PET-OMat-S (machine-learned potential) gives 3C-SiC a relative energy E_rel (reference: P3m1 structure) of -4.65 meV atom⁻¹.